V_As–2F complex near the Al$_2$O$_3$/cation-terminated In$_{0.5}$Ga$_{0.5}$As(001) interface, distance into In$_{0.5}$Ga$_{0.5}$As from interface 1: 2.0 Å (upper cation-terminated (001) face of In$_{0.5}$Ga$_{0.5}$As, Al$_2$O$_3$ overlayer) by hybrid DFT (HSE06) (remark: one site in one model; this method missed its lab check) => Fermi-contact term A$_{iso}$ for In-115, atom of highest spin density, q = 0 4070.7 MHz
V_P + H near the interface of In$_{0.5}$Ga$_{0.5}$As strained to the in-plane lattice of InP(001), in the InP, 2.3 Å away from interface 1 by hybrid DFT (HSE06) (remark: one site in one model; this method missed its lab check) => Fermi-contact term A$_{iso}$ for In-115, atom of highest spin density, q = -1 3721.8 MHz
V_P + O near the Al$_2$O$_3$/InP(001) interface with In termination, distance into InP from interface 1: 2.0 Å (upper cation-terminated (001) face of InP, Al$_2$O$_3$ overlayer) by hybrid DFT (HSE06) (remark: one site in one model; this method missed its lab check) => Fermi-contact term A$_{iso}$ for In-115, atom of highest spin density, q = 0 3132.9 MHz